Simulation summary

formula  space group  functional  remark  mixing energy relative to In2SbBi and Ga2SbBi in the I-42d structure [meV per atom]
InGaSbBi  I212121  HSE06  doubtful: it includes the strain energy of another functional's geometry  15.32